Relaxed structures from a DFT study of EtSH adsorbed on bare GaSb(110)

They can include metastable forms and reference structures, such as a clean host or a free molecule. Learned potentials proposed many of the starting structures, and made any amorphous part.

A slab (C2Ga30H6SSb30), relaxed in r2SCAN+rVV10 with the first 24 atoms held:
69
Lattice="12.9496 0 0 0 12.209 0 0 0 30" pbc="T T F"
Sb 2.157 4.775 5.002
Sb 6.475 4.777 5
Sb 10.793 4.775 5.002
Sb 2.159 10.876 5
Sb 6.475 10.875 5.001
Sb 10.791 10.876 5
Ga 0 3.484 5.759
Ga 4.317 3.487 5.758
Ga 8.633 3.487 5.758
Ga 0 9.585 5.756
Ga 4.316 9.586 5.758
Ga 8.633 9.586 5.758
Sb 0 1.48 7.437
Sb 4.318 1.482 7.436
Sb 8.632 1.482 7.436
Ga 2.156 6.043 7.356
Ga 6.475 6.041 7.355
Ga 10.794 6.043 7.356
Sb 0 7.59 7.443
Sb 4.316 7.584 7.438
Sb 8.634 7.584 7.438
Ga 2.16 12.147 7.351
Ga 6.475 12.145 7.352
Ga 10.789 12.147 7.351
Ga 0.002 3.034 9.585
Ga 4.318 3.044 9.583
Ga 8.63 3.042 9.582
Sb 2.156 4.582 9.589
Sb 6.475 4.587 9.591
Sb 10.793 4.578 9.585
Ga 0.003 9.139 9.598
Ga 4.316 9.131 9.592
Ga 8.634 9.133 9.593
Sb 2.164 10.678 9.581
Sb 6.474 10.677 9.586
Sb 10.79 10.676 9.58
Sb 0.011 1.443 11.709
Sb 4.313 1.482 11.724
Sb 8.638 1.472 11.717
Ga 2.134 6.06 11.814
Ga 6.475 6.058 11.822
Ga 10.813 6.055 11.807
Sb 4.307 7.59 11.755
Sb 8.642 7.591 11.758
Sb 12.945 7.626 11.761
Ga 2.176 12.119 11.822
Ga 10.79 12.131 11.811
Ga 6.473 12.153 11.81
Ga 0.015 3.432 13.381
Ga 4.336 3.473 13.413
Ga 8.615 3.461 13.399
Ga 4.302 9.601 13.434
Ga 8.633 9.611 13.427
Ga 12.938 9.431 13.688
Sb 2.153 4.74 14.149
Sb 10.804 4.713 14.126
Sb 6.482 4.776 14.177
Sb 2.151 10.894 14.17
Sb 6.468 10.892 14.167
Sb 10.785 10.911 14.163
H 0.257 6.837 15.3
H 10.706 7.539 15.526
S 0.074 8.075 15.82
C 11.3 7.859 16.385
H 10.986 8.865 16.666
H 11.537 5.89 17.239
C 11.206 6.884 17.541
H 10.165 6.806 17.863
H 11.808 7.213 18.388

A slab (C2Ga30H6SSb30), relaxed in r2SCAN+rVV10 with the first 24 atoms held:
69
Lattice="12.9496 0 0 0 12.209 0 0 0 30" pbc="T T F"
Sb 2.157 4.775 5.002
Sb 6.475 4.777 5
Sb 10.793 4.775 5.002
Sb 2.159 10.876 5
Sb 6.475 10.875 5.001
Sb 10.791 10.876 5
Ga 0 3.484 5.759
Ga 4.317 3.487 5.758
Ga 8.633 3.487 5.758
Ga 0 9.585 5.756
Ga 4.316 9.586 5.758
Ga 8.633 9.586 5.758
Sb 0 1.48 7.437
Sb 4.318 1.482 7.436
Sb 8.632 1.482 7.436
Ga 2.156 6.043 7.356
Ga 6.475 6.041 7.355
Ga 10.794 6.043 7.356
Sb 0 7.59 7.443
Sb 4.316 7.584 7.438
Sb 8.634 7.584 7.438
Ga 2.16 12.147 7.351
Ga 6.475 12.145 7.352
Ga 10.789 12.147 7.351
Ga 0.002 3.029 9.593
Ga 4.318 3.028 9.592
Ga 8.632 3.031 9.592
Sb 2.16 4.573 9.588
Sb 6.472 4.572 9.585
Sb 10.793 4.57 9.581
Ga 4.318 9.147 9.584
Ga 8.633 9.14 9.585
Ga 0.006 9.153 9.585
Sb 2.163 10.694 9.59
Sb 6.479 10.688 9.588
Sb 10.791 10.686 9.584
Sb -0.001 7.581 11.719
Sb 4.327 7.585 11.726
Sb 8.625 7.553 11.711
Sb 4.33 1.488 11.756
Sb 8.641 1.522 11.757
Sb 12.945 1.488 11.758
Ga 6.465 6.012 11.829
Ga 10.796 6.032 11.806
Ga 2.164 6.05 11.811
Ga 2.163 12.164 11.822
Ga 6.502 12.165 11.814
Ga 10.773 12.163 11.806
Ga 0.01 3.511 13.425
Ga 4.341 3.496 13.437
Ga 8.619 9.544 13.385
Ga 0.019 9.57 13.403
Ga 4.3 9.578 13.412
Ga 8.661 3.321 13.689
Sb 10.78 10.827 14.129
Sb 2.175 4.789 14.168
Sb 6.496 4.781 14.177
Sb 10.808 4.814 14.156
Sb 6.478 10.849 14.151
Sb 2.155 10.881 14.177
H 8.543 0.69 15.268
H 10.966 1.521 15.554
S 8.62 1.93 15.807
C 10.345 1.821 16.4
H 10.601 2.848 16.667
H 10.211 12.065 17.286
C 10.479 0.874 17.574
H 11.517 0.864 17.913
H 9.845 1.18 18.406

A slab (C2Ga30H6SSb30), relaxed in r2SCAN+rVV10 with the first 24 atoms held:
69
Lattice="12.9496 0 0 0 12.209 0 0 0 30" pbc="T T F"
Sb 2.157 4.775 5.002
Sb 6.475 4.777 5
Sb 10.793 4.775 5.002
Sb 2.159 10.876 5
Sb 6.475 10.875 5.001
Sb 10.791 10.876 5
Ga 0 3.484 5.759
Ga 4.317 3.487 5.758
Ga 8.633 3.487 5.758
Ga 0 9.585 5.756
Ga 4.316 9.586 5.758
Ga 8.633 9.586 5.758
Sb 0 1.48 7.437
Sb 4.318 1.482 7.436
Sb 8.632 1.482 7.436
Ga 2.156 6.043 7.356
Ga 6.475 6.041 7.355
Ga 10.794 6.043 7.356
Sb 0 7.59 7.443
Sb 4.316 7.584 7.438
Sb 8.634 7.584 7.438
Ga 2.16 12.147 7.351
Ga 6.475 12.145 7.352
Ga 10.789 12.147 7.351
Ga -0.001 3.028 9.594
Ga 4.316 3.026 9.592
Ga 8.63 3.029 9.594
Sb 2.159 4.572 9.588
Sb 6.47 4.57 9.582
Sb 10.791 4.569 9.582
Ga 4.315 9.149 9.583
Ga 8.631 9.14 9.585
Ga 0.003 9.152 9.586
Sb 2.159 10.695 9.59
Sb 6.476 10.688 9.587
Sb 10.788 10.686 9.584
Sb 8.622 7.548 11.707
Sb 4.319 7.587 11.724
Sb 12.943 7.577 11.718
Sb 4.326 1.486 11.756
Sb 8.636 1.521 11.761
Sb 12.94 1.486 11.759
Ga 2.159 6.049 11.811
Ga 6.457 6.016 11.821
Ga 10.791 6.024 11.813
Ga 2.159 12.163 11.822
Ga 6.499 12.164 11.813
Ga 10.768 12.161 11.807
Ga 0 3.506 13.428
Ga 4.33 3.498 13.433
Ga 8.619 9.536 13.381
Ga 0.018 9.566 13.401
Ga 4.298 9.577 13.412
Ga 8.64 3.326 13.689
Sb 6.481 10.844 14.148
Sb 10.778 10.819 14.126
Sb 2.164 4.788 14.168
Sb 6.48 4.793 14.169
Sb 10.796 4.803 14.165
Sb 2.152 10.88 14.177
H 8.342 0.738 15.305
H 10.851 1.418 15.535
S 8.539 1.976 15.823
C 10.259 1.745 16.392
H 10.581 2.75 16.671
H 10.004 11.99 17.252
C 10.343 0.773 17.551
H 11.382 0.687 17.875
H 9.742 1.109 18.396
